Simulation summary

Si at the Σ11 (113)[1-10] symmetric tilt grain boundary in fcc Ir, substitutional at Ir site, 8.16 solute atoms/nm² by DFT-r2SCAN (remark: the solute changed the boundary's structure) → min. Si-Ir interatomic distance, d_min 2.46 angstrom, minimum Si-Si distance 2.72 angstrom, Bader charge of the Si solute 1.31 e, normal expansion relative to the clean grain boundary -0.22 angstrom